Simulation summary

Q: What does r2SCAN give for KLaSn2O6 [I-42m, no. 121]?
A: The calculated density is 6.392 g cm⁻³, the average nearest-neighbor distance is 2.167 Å, the a-axis length is 5.672 Å, the lattice parameter c is 8.260 Å and the average distance from the Sn site to its 6 nearest neighbors is 2.062 Å.